Simulation summary

[r²SCAN on HSE06 geometries] hexagonal La2O3, Sb-on-La substitution, charge -1, spin 1/2, about Cs symmetry, nucleus: La with 7 O at 2.36 to 2.79 Å, 3.48 Å from the atom with the most spin, mean of 2 alike (remark: this charge is never the stable one; the isotropic part lacks core polarization): A_iso(¹³⁹La) = 8.00 MHz, anisotropic ¹³⁹La hyperfine coupling constant b (A∥ = a + 2b) = 4.82 MHz